monoclinic Sn₂Cd₂PSb₃ [C2, monoclinic] | r2SCAN | cell length a: 14.05 Å | b: 6.437 Å | lattice constant c: 6.379 Å | crystal density: 5.506 g/cm³ | mean NN distance: 2.665 Å | lattice parameter β (conventional cell): 116.2 °
tetragonal copper iron tin sulfide(100) [I4̄2m, tetragonal], 5.4 Å slab | HSE03 (remark: not the ground state) | largest local magnetic moment (spin contribution): 3.405 Bohr magnetons
orthorhombic dicalcium manganate [Pbam, orthorhombic] | r2SCAN | average electron effective mass: 1.28 m_e
Zr4Pt4SnGeSi2 [Pm] | MACE-MPA-0 (machine-learned potential) | formation energy from the elements: -1.0 eV/atom
Al2B4N5P [R3], sheet, 1 layer | HSE06+D3 (remark: doubtful) | conduction band minimum below the vacuum level: 3.2 eV
MoI3 [Pmmn], Br substituting for I (site 2 of 4), 1 in 24 | N12 | total magnetization of the cell: 0.000 Bohr magnetons | largest local magnetic moment (spin contribution): 1.811 Bohr magnetons
Rb4Hg2O [C2/m], (110) surface, 12.3 Å film | r2SCAN | mean NN distance: 2.730 Å | height difference between the highest and lowest nuclei in the film: 11.04 Å | closest atom–atom distance: 2.581 Å
tetragonal AuRu₂Sc₃ [P4/mmm, tetragonal], neutral Sc-site vacancy (V_Sc) (13-fold site), supercell of 24 atoms | HSE06 | N(E) within ~0.4 eV of EF: 0.370 states/eV per atom
rhombohedral TaHf₂VC₄(112̄0) [R3̄m, rhombohedral], 6.3 Å slab | HLE17 | N(E) within ~0.2 eV of EF: 0.413 states/eV per atom
MnNi14As [P4/mmm] | PBEsol+DMFT | largest persistent d-electron local moment in the paramagnet: 3.574 Bohr magnetons | highest instantaneous on-site magnetic moment of the d electrons: 3.731 Bohr magnetons
orthorhombic pentatantalum trisilicide [Fmmm, orthorhombic], Ag incorporated on the Ta sublattice (Ag_Ta) (11-fold site), substituted fraction x = 1/20 | PBEsol | substitutional energy: 2.5 eV
Sn5As4P [I4/mmm], (100) surface, 6.0 Å film | HSE06 (remark: doubtful: the cell's symmetry or starting geometry may have kept it from a lower structure) | N(E) within ~0.2 eV of EF: 0.447 states/eV per atom
Ag₂Ba₄N, (010) surface slab, thickness ≈ 12 Å, indices referred to the ordered cell, Pb substituted for the outermost Ba | HISS | calculated band gap Eg: 0.0 eV
orthorhombic Ga₂CuAuAg [Fmm2, orthorhombic] | r2SCAN | calculated band gap Eg: 0.0 eV
hexagonal In₅CuNi₆ [P6̄m2, hexagonal], Zn incorporated on the In sublattice (Zn_In) (site 2 of 4), substituted fraction x = 1/15 | LDA (remark: doubtful: it includes the strain energy of another functional's geometry) | substitutional energy: 0.1 eV
Sn5Si3Ge2 [Cm] | SevenNet-0 (machine-learned potential) | speed of sound (longitudinal, polycrystalline): 3.703 km s⁻¹ | transverse wave speed cT in a polycrystalline solid: 1.665 km s⁻¹ | θD from elastic constants: 183.8 K
tetragonal Al₃CuRu(110) [I4mm, tetragonal], 4.4 Å slab | r2SCAN+rVV10 | calculated band gap Eg: 0.0 eV
tetragonal Al₄Ga₃InCa₂ [P4̄m2, tetragonal], neutral Al-on-Ga antisite defect (Al_Ga) (4-fold site), supercell of 40 atoms | HSEsol | N(E) within ~0.4 eV of EF: 0.234 states/eV per atom
rhombohedral Co₂Fe₂Ge [R3̄m, rhombohedral] | PBEsol (remark: without LO-TO splitting) | highest Γ-point phonon frequency: 283 cm-1
UPb2 [Cmmm], (100) surface, 9.0 Å film | PBEsol | calculated band gap Eg: 0.0 eV
monoclinic Mo₃W₆Nb₂ [C2/m, monoclinic] | PBEsol | frequency of the lowest Γ-point optical mode (negative values denote imaginary frequencies): 65.25 cm-1
orthorhombic Ga₂Os [Fddd, orthorhombic], Al incorporated on the Ga sublattice (Al_Ga), substituted fraction x = 1/24 | r2SCAN | substitutional energy: -0.7 eV
orthorhombic Zn₅Pd₆Hf [Cmmm, orthorhombic], neutral Pd-site vacancy (V_Pd) (next to 2 Hf, 4 Pd and 6 Zn), supercell of 36 atoms | HSE06 | N(E) within ~0.4 eV of EF: 0.260 states/eV per atom
UCoGe [Pnma], (010) surface, 4.3 Å film | r2SCAN (remark: doubtful: it includes the strain energy of another functional's geometry) | γ_surf: 1.5 J/m²